First-principles data

SbTe5 (P2/m, #10); DFT-LDA (remark: without LO-TO splitting); top zone-centre optical mode 144 cm^-1
Ti2CoPb (F-43m, #216); RPA@PBEsol (remark: doubtful: it includes the strain energy of another functional's geometry); formation energy 0.10 eV/atom